Computed values

Calculations on a neutral missing Sn atom in SnIrAs [Pmn21] (Sn-rich chemical potentials) with r²SCAN+rVV10 yield a defect formation enthalpy ΔH_f of 2.85 eV.

Calculations on Hf12N13 [P-1] with DFT (r2SCAN) yield an E_f of -1.90 eV/atom.